DFT results

corundum (Al$_2$O$_3$), Ca–Ca defect pair (Ca$_\text{Al}$–Ca$_\text{Al}$), most stable configuration of each charge state by HSE06 (remark: not checked against measurements) => relaxation volume ΔV$_{rel}$ of the -1 charge state, Fermi energy at the valence band edge 24.0 Å³, charge-state -1 relaxation volume, Fermi level pinned to the conduction band edge 15.8 Å³
a-SiO$_2$ (4.1 OH/nm²), reaction O-H* + O-Ga(NMe2)2* → (O)2Ga(NMe2)* + HNMe2 (later ligand exchange; following O-H* + Ga(NMe2)3 → O-Ga(NMe2)2* + HNMe2; the grafted Ga is bonded to one O and one OH of the surface), slab area 1.45 nm² per cell by rev-vdW-DF2//r²SCAN+rVV10 (remark: r2SCAN+rVV10 missed its lab check on barriers; one patch of a glass that a learned potential made; the starting surface has a lower form) => forward activation energy E$_a$ (from the initial state) 0.00 eV, back-reaction barrier from the surface-bound products 0.10 eV
the aqueous cleavage of the Ge-Si bond of GeH2(OH)-SiH3 (a cluster model of SiGe) by water (helped by NH3), 3 further explicit waters, etchant at 1 mol/L, direct path with no adduct by r²SCAN-D4/SMD//B3LYP-D4 (remark: this method missed its lab check; ωB97M-V's barriers for Ge and SiGe are far above those from measured etch rates) => largest free energy barrier at 25 °C measured from the reactants or any preceding minimum 123.0 kJ/mol, lg(k/s⁻¹) per bond from Eyring theory at 25 °C and c(etchant) = 1 mol/L -8.8
[TeO(C$_6$H$_5$O$_7$)(OH)$_3$]2− in water, octahedral, singlet, ligand bound by 1 alcohol O and 1 carboxyl O, protonated at carboxyl O; ligand, in any protonation state: citrate by B3LYP-D4/C-PCM with 12 explicit outer waters => average tellurium–alcohol O bond length 2.000 Å, mean tellurium–carboxyl oxygen bond length 2.100 Å, average Te–O(oxo) bond length 1.891 Å, mean bond length ⟨Te–OH⟩ 1.961 Å, no. of H-bonds donated to outer H₂O 2, no. of H-bonds accepted from outer H₂O 10